First-principles data

We ran PET-OMat-S (machine-learned potential) on Ce2O2S (P-3m1) and found that its mean atomic volume is 18 Å³/atom. We ran PET-OMat-S+D3(BJ) (machine-learned potential) on In2Ga2AlN5 (Cm) and found that its heat of formation is -0.5 eV per atom. We ran MACE-MPA-0 (machine-learned potential) on scandium at the hafnium position (8-fold site) in Hf5Ir3 (P63/mcm) (substitution level 1/20) and found that its ΔE_sub is -0.1 eV. We ran r2SCAN+rVV10 on lead at the germanium position in Na2Ga2GeS6 (Fdd2) (substitution level 1/4) and found that its calculated largest spacing between adjacent energy levels near the Fermi level is 2.123 eV and its calculated ε(lowest unoccupied) − ε(highest occupied) is 2.123 eV. In the lab, undoped Na2Ga2GeS6 (orthorhombic, Fdd2) shows a band gap of 3.29 eV.